First-principles data

We ran DFT-r2SCAN on Pb(In) (site 3 of 3) in Sc₄In₃N₇ (Imm2, No. 44) (1 of 6 replaced) and found that its computed widest band gap in the vicinity of the Fermi level is 0.813 eV and its computed energy gap between occupied and unoccupied states is 0.000 eV.
When Sn(Ge)× (site 5 of 5) in ordered Sn₀.₁Si₀.₄Ge₀.₅ (Imm2, No. 44) (supercell of 30 atoms) is calculated with HSE06@PBE, the computed widest band gap in the vicinity of the Fermi level is 0.720 eV and the computed energy gap between occupied and unoccupied states is 0.720 eV.
We ran vdW-DF2 on ordered SrHf₀.₇₅Ti₀.₂₅O₃ (P1̄, No. 2) and found that its computed widest band gap in the vicinity of the Fermi level is 2.779 eV and its computed energy gap between occupied and unoccupied states is 2.779 eV.
We ran DFT-HSE06 on ordered AgGe₀.₅Si₀.₅Te₂ (Fmm2, No. 42) and found that its computed widest band gap in the vicinity of the Fermi level is 0.531 eV and its computed energy gap between occupied and unoccupied states is 0.531 eV.